Simulation summary

## Zr2ScZnN2 in #194, neutral N monovacancy (VN)
r2SCAN results
change in net magnetic moment per vacancy: 0.75 μB

## Sn3MnO8 in #14, neutral O monovacancy (VO)
r2SCAN+rVV10 results
change in net magnetic moment per vacancy: 0.00 μB

## Ta3Ru2O10 in #14, neutral O monovacancy (VO)
r2SCAN results
change in net magnetic moment per vacancy: 0.00 μB

## GaSr2Na3As2Te2 in #72, neutral Te monovacancy (VTe)
r2SCAN+rVV10 results
change in net magnetic moment per vacancy: 0.00 μB

## NbLiO2 in #187, neutral Nb monovacancy (VNb)
r2SCAN results
change in net magnetic moment per vacancy: 1 μB

## Sc2ZnSe4 in #186, neutral Se monovacancy (VSe)
r2SCAN+rVV10 results
change in net magnetic moment per vacancy: 0.00 μB

## GeTe2 in #122, neutral Ge monovacancy (VGe)
r2SCAN+rVV10 results
change in net magnetic moment per vacancy: 0.00 μB

## Sr14K2Ge3Te9 in #3, neutral Te monovacancy (VTe)
r2SCAN+rVV10 results
change in net magnetic moment per vacancy: 0.00 μB

## HoPt8 in I4/mmm, neutral Pt vacancy
r2SCAN results
remark: 4f moments left out
change in net magnetic moment per vacancy: 0.00 μB

## VPaO5 in #14, neutral O monovacancy (v_O)
r2SCAN results
change in net magnetic moment per vacancy: 2 μB

## Cu2Th3S7 in P21/c, neutral S vacancy
r2SCAN results
change in net magnetic moment per vacancy: 0.00 μB

## Ru4Tl4O13 in #166, neutral O monovacancy (VO)
r2SCAN results
change in net magnetic moment per vacancy: 2.28 μB